Relaxed structures from a DFT study of Al(CH3CH(CH2)CH3)3 adsorbed on Al/Sc-terminated Al3Sc(111) precovered with 2.0 acac per nm²

They can include metastable forms and reference structures, such as a clean host or a free molecule. Learned potentials proposed many of the starting structures, and made any amorphous part.

A slab (Al85C32H55O8Sc28), relaxed in rev-vdW-DF2 with the first 56 atoms held:
208
Lattice="15.3199 0 0 -7.66 13.2674 0 0 0 32.5" pbc="T T F"
Sc 0 0 6
Al 7.66 0 6
Al 2.736 0.948 6
Al 10.396 0.948 6
Sc 5.471 1.895 6
Al 13.131 1.895 6
Al 0.547 2.843 6
Al 8.207 2.843 6
Al 3.283 3.791 6
Sc 10.943 3.791 6
Al -1.641 4.738 6
Al 6.019 4.738 6
Sc 1.094 5.686 6
Al 8.754 5.686 6
Al -3.83 6.634 6
Al 3.83 6.634 6
Al -1.094 7.581 6
Sc 6.566 7.581 6
Al 1.641 8.529 6
Al 9.301 8.529 6
Sc -3.283 9.477 6
Al 4.377 9.477 6
Al -0.547 10.424 6
Al 7.113 10.424 6
Al -5.471 11.372 6
Sc 2.189 11.372 6
Al -2.736 12.32 6
Al 4.924 12.32 6
Al 6.019 0.316 8.364
Al 13.678 0.316 8.364
Al 1.094 1.264 8.364
Sc 8.754 1.264 8.364
Al 3.83 2.211 8.364
Al 11.49 2.211 8.364
Sc -1.094 3.159 8.364
Al 6.566 3.159 8.364
Al 1.641 4.107 8.364
Al 9.301 4.107 8.364
Sc 4.377 5.054 8.364
Al 12.037 5.054 8.364
Al -0.547 6.002 8.364
Al 7.113 6.002 8.364
Al 2.189 6.95 8.364
Sc 9.848 6.95 8.364
Al -2.736 7.897 8.364
Al 4.924 7.897 8.364
Sc 0 8.845 8.364
Al 7.66 8.845 8.364
Al -4.924 9.793 8.364
Al 2.736 9.793 8.364
Al -2.189 10.74 8.364
Sc 5.471 10.74 8.364
Al 0.547 11.688 8.364
Al 8.207 11.688 8.364
Sc -4.377 12.636 8.364
Al 3.283 12.636 8.364
Al 4.404 0.647 10.744
Sc 12.039 0.614 10.676
Al 0.015 4.412 10.729
Sc 7.67 4.444 10.692
Al 2.74 5.369 10.72
Al 10.398 5.369 10.747
Al -4.389 8.214 10.738
Sc 3.323 8.218 10.719
Sc 8.776 10.122 10.679
Al -3.817 11.055 10.721
Al 3.833 11.08 10.724
Al -0.534 1.547 10.754
Al 7.127 1.611 10.764
Sc 2.233 2.515 10.763
Al 9.836 2.513 10.783
Al 12.623 3.449 10.805
Al 4.924 3.523 10.768
Sc -2.175 6.279 10.84
Al 5.495 6.338 10.778
Al 0.554 7.265 10.768
Al 8.228 7.292 10.831
Al -1.62 9.156 10.777
Al 1.11 10.091 10.787
Sc -1.039 11.989 10.814
Al 6.551 11.966 10.766
Al -5.982 12.942 10.765
Al 1.639 13.002 10.797
Al 6.032 9.173 10.863
Al -2.784 12.344 12.938
Al 0.536 2.777 12.986
Al 5.996 4.758 13.033
Al 3.749 6.509 13.047
Al 10.418 0.988 13.129
Al 13.115 1.769 13.1
Sc 5.408 1.947 13.15
Sc 10.98 3.812 13.148
Sc 1.029 5.621 13.137
Al 8.824 5.68 13.107
Al 11.357 6.753 13.066
Al -1.033 7.629 13.146
Al 1.694 8.479 13.054
Sc -3.28 9.511 13.129
Al -5.454 11.37 13.137
Sc 2.158 11.405 13.132
Sc 7.654 13.217 13.105
Al 2.754 0.813 13.239
Al 8.202 2.918 13.246
Al 9.3 8.561 13.223
Al 4.317 9.59 13.191
Al 7.169 10.459 13.158
Al 4.931 12.291 13.242
Al 7.71 0.249 13.289
Al 3.29 3.906 13.307
Sc 6.518 7.611 13.44
Al -0.501 10.256 13.358
Al -1.561 4.42 13.452
O 1.141 1.364 14.333
O 3.884 1.456 14.56
O -0.451 5.359 14.618
O 0.617 11.116 14.564
O 12.327 4.449 14.714
O 5.011 8.638 14.71
O -1.924 10.159 14.674
C -0.954 6.681 15.037
C 3.559 2.789 15.125
C 0.112 12.4 15.081
O 7.002 6.89 15.321
H 5.679 3.212 15.52
C -3.198 5.544 15.529
C -2.123 11.215 15.548
C 1.207 1.988 15.593
C -2.305 6.568 15.623
H 1.033 7.343 15.635
C -1.237 12.238 15.671
H 2.098 13.028 15.726
H 9.998 5.254 15.758
H -4.252 10.938 15.751
H -0.91 2.144 15.925
C 2.299 2.712 15.904
C 4.704 3.198 16.042
C 4.757 8.632 16.01
H 2.731 9.351 15.974
C 0.015 7.268 16.055
C 1.083 12.905 16.14
H -2.598 7.399 16.273
H -0.297 8.285 16.342
H 3.951 10.598 16.256
H -1.538 13.043 16.349
C -0.001 1.782 16.438
H 4.538 4.219 16.423
C 10.895 5.439 16.376
C -3.355 11.08 16.383
H 8.423 0.623 16.516
C 6.527 6.954 16.511
C 3.684 9.553 16.494
H -0.152 0.708 16.64
H 4.783 2.504 16.901
H 2.271 3.26 16.851
C 5.456 7.8 16.876
H 10.739 6.358 16.957
H 0.059 6.635 16.962
H -3.273 10.192 17.034
H -3.51 11.968 17.011
H 1.131 12.2 16.991
H 10.997 4.59 17.072
H 7.244 5.048 17.157
H 0.101 2.311 17.394
C 7.19 6.081 17.537
H 3.535 9.458 17.576
H 8.228 6.417 17.691
H 5.162 7.818 17.925
H 6.666 6.091 18.501
H 9.459 4.603 19.232
H 10.443 6.04 19.61
C 10.049 5.096 20.019
H 10.909 4.445 20.247
H 4.367 5.758 20.447
H 5.951 5.008 20.74
H 5.763 6.768 20.906
H 8.044 3.512 21.017
H 8.372 6.007 20.995
C 5.265 5.802 21.082
C 9.204 5.333 21.275
C 8.607 4.024 21.823
H 10.474 6.975 21.976
H 9.431 3.33 22.078
H 3.288 4.187 22.196
C 10.034 6.039 22.35
H 4.87 3.439 22.483
H 7.18 1.415 22.558
C 4.906 5.626 22.56
H 10.86 5.391 22.686
C 4.213 4.279 22.786
H 4.175 6.418 22.816
H 9.427 6.294 23.237
H 6.652 6.729 23.241
H -0.086 13.11 23.282
Al 7.404 4.241 23.383
C 7.192 0.85 23.505
C 6.143 5.775 23.472
H 6.149 0.745 23.848
H 3.959 4.132 23.847
H 9.058 1.672 24.166
H 5.805 5.86 24.521
C 8.035 1.554 24.571
C 7.469 2.952 24.879
H 6.449 2.847 25.3
H 0.907 12.964 25.608
H 8.058 3.419 25.694
C 8.135 0.685 25.829
H 7.135 0.526 26.265
H 8.76 1.167 26.595
